First-principles data

scandium oxyfluoride (Fddd) | DFT-r2SCAN | elastic shear modulus 75 GPa | modulus of elasticity 195 GPa